Computed values

Within r2SCAN, CaCu2GaZn in Imm2, no. 44 is found to have a bulk modulus of 76 GPa.
B7FMn3O13 boracite was studied in r2SCAN+U, where its bulk modulus equals 139 GPa.